First-principles data

compound & space group & system & theory & remark & result & measured \\
\hline
Mn5Sn7 & I4mm, No. 107 & (112)-oriented surface & DFT (r2SCAN) & - & surface energy 0.72 J/m² & - \\
HgZn2S3 & Fdd2, No. 43 & gap: own, wavelength: 589, thickness: 500 & r²SCAN with independent particles and r²SCANh's gap & - & spread of the onset of absorption between polarisations 0.04 eV; absorption coefficient at 589 nm 0.90 per μm; limiting solar efficiency of a film 500 nm thick 19.9 %; electronic permittivity by independent particles 6.03 & - \\
Mn2TiO4 & P4322, No. 95 & - & r²SCAN+U & - & density 4.51 g/cm³; energy above competing phases 0 meV/atom & density 4.49 g/cm³ (α) \\
Cd2ZnO3 & Imm2, No. 44 & - & DFT (r2SCAN) & - & density 6.40 g/cm³; energy above competing phases 77 meV/atom; cohesive energy 3.33 eV/atom & - \\
MgCoNi & Amm2, No. 38 & - & r²SCAN, at 300 K with vibrations & - & volume at 300 K with vibrations by r2SCAN 13.20 Å³ per atom & - \\
Zn2MnTa2O8 & C2/c, No. 15 & - & DFT (r2SCAN) & - & bulk modulus 145 GPa & - \\
defect chalcopyrite CdGa2Se4 & I-4 & - & DFT (r2SCAN) & - & lattice thermal conductivity in its best direction at 300 K by the Boltzmann equation in r2SCAN 5.35 W/(m K) & - \\
CaBe2Ge2-type GdIr2Si2 & - & (201)-oriented surface & r²SCAN+rVV10 & - & surface energy 2.15 J/m² & - \\
RbPt2Se3 & R-3m & - & DFT (r2SCAN) & - & bulk modulus 30 GPa & - \\
Ga4GeSb2Te & I-42m, No. 121 & - & DFT (r2SCAN) & - & magnetic moment 0.00 μB per atom & - \\
MgPd2Pt5 & I4/mmm & (116) surface & r²SCAN+rVV10 & - & surface energy 2.19 J/m² & - \\
MgHgTe2 & I-42d & temperature: 300 & r²SCAN+rVV10 & - & lattice thermal conductivity along c at 300 K by the Boltzmann equation in r2SCAN 0.72 W/(m K) & - \\
LaP7 & P21/c & - & G0W0@r²SCAN (with r²SCAN's spin-orbit coupling added) & - & calculated least direct gap by G0W0 with spin-orbit coupling 1.56 eV; calculated excess of the least direct gap over the band gap by G0W0 with spin-orbit coupling 0.12 eV & - \\
Sr2Ta5O9 & P4/mmm, No. 123 & - & DFT (r2SCAN) & - & density 9.87 g/cm³; energy above competing phases 48 meV/atom; cohesive energy 7.09 eV/atom; states at Fermi level 0.13 per eV per atom & - \\
RuZn & P-6m2, No. 187 & - & DFT (r2SCAN) & - & magnetic moment 0.47 μB per atom & - \\
Ba3Zn2Sb4 & C2/m, No. 12 & - & DFT (r2SCAN) & - & shear modulus 21 GPa; Young's modulus 52 GPa & - \\
orthorhombic perovskite TmRhO3 & - & (100)-oriented surface & r²SCAN+rVV10 & - & surface energy 2.22 J/m² & - \\
SrGaN & P4/nmm & - & Boltzmann equation in the hybrid HSE06 & without scattering by electrons; metallic, and in good metals electrons carry most of the heat; the lattice part leaves out scattering by electrons, so may be too high & electronic thermal conductivity by Wiedemann Franz at 300 K (PBEsol) 26.00 W/(m K); ratio of the lattice thermal conductivity in HSE06 at 300 K in the best direction to that in the worst 2.01; lattice thermal conductivity in HSE06 at 300 K in the worst direction 1.61 W/(m K); mean lattice thermal conductivity at 300 K by the Boltzmann equation in HSE06 2.70 W/(m K) & - \\
Sc7Ni2Te2 & Imm2 & - & r²SCAN, from the optical spectrum & - & plasma energy of the free electrons 2.07 eV & - \\
Y4HfN5 & I4, No. 79 & - & DFT (r2SCAN) & - & bulk modulus 181 GPa & - \\
Cs2CoSiO4 & Cmc21, No. 36 & - & r²SCAN+U & - & magnetic moment 0.00 μB per atom & - \\
SrAl4O7 & C2/c, No. 15 & - & r²SCAN+rVV10 & - & formation energy -3.35 eV per atom & - \\
orthorhombic SrNbO3 & - & - & DFT (r2SCAN) & - & phonon-limited resistivity at 300 K along the best direction in r2SCAN, with any correction for spin-orbit coupling 10.78 μΩ cm & - \\
ZnGaPS & R3m, No. 160 & - & an optimally tuned hybrid (PBE-based) & - & tuned share of exact exchange at short range 24.5 %; spread of the Wannier function that it's tuned on 3.11 Å² & - \\
GaCl2 & Pnna & - & HSE06+D3 & - & magnetic moment 0.00 μB per atom & - \\
BiCo2O6 & P42/mnm, No. 136 & - & DFT (r2SCAN) & - & density 7.49 g/cm³; energy above competing phases 120 meV/atom; cohesive energy 4.19 eV/atom; states at Fermi level 0.17 per eV per atom & - \\
BiCdSe2Br & Pnma, No. 62 & - & evGW0 & - & calculated band gap 2.46 eV & - \\
alpha-SrGeO3 & - & - & r²SCAN with the gap of HSE06, with independent particles & - & film's extinction coefficient k at 193 nm 0.18; film's refractive index n at 193 nm 2.00 & - \\
Nb3Mo3Al2 & R32, No. 155 & - & DFT (r2SCAN) & - & calculated band gap 0.00 eV & - \\
HgIn4P4S & R3m, No. 160 & - & AMSET without the carriers' screening of phonons (r²SCAN's bands fitted to HSE06's, with spin-orbit coupling) & - & mobility of holes at 900 K by AMSET 10 cm²/(V s); peak power factor with holes at 900 K by AMSET 19.6 μW/(cm K²); Seebeck coefficient with 10¹⁹ holes per cm³ at 900 K by AMSET 474 μV/K; peak figure of merit with holes at 900 K for an assumed lattice 0.85; mobility of holes at 900 K by AMSET along the second-best axis 12 cm²/(V s); rate at which polar phonons scatter holes in the pure crystal at 900 K 202.9 per ps & - \\
Hf5C4N & C2/m & - & DFT (r2SCAN) & - & shear modulus 205 GPa; Young's modulus 485 GPa & - \\
RhTe6Br3 & R-3c, No. 167 & - & HSE06+D3 & - & volume 28.8 Å³ per atom & - \\